Computed values

| formula | symmetry | case | method | remark | result | expt. |
|---|---|---|---|---|---|---|
| CoNi2SiGe5 | Imm2 | - | DFT-LDA | doubtful: it includes the strain energy of another functional's geometry | alloy formation enthalpy from the Immm parent compounds CoNi₂Si₆ and CoNi₂Ge₆ 14.53 meV per atom | - |
| Hf3 S3 Se5 Ta1 | Pm | two-dimensional (2D) nanosheet, 2L | DFT-LDA | - | D(E) averaged from about 0.2 eV below to about 0.2 eV above EF 0.289 states/eV per atom | - |
| PTO | I4/mcm | - | RPBE | - | calculated electronic band gap 1.67 eV | - |
| titania | P3₁21 | (10-11) slab, t_film = 3.9 Å | HSE06 hybrid DFT | - | conduction band minimum below the vacuum level 4.25 eV | TiO2 (rutile, P42/mnm): electron affinity = 4 eV (single crystal, derived from Au barrier height, assuming effective mass 9 m0, Au Schottky barrier) |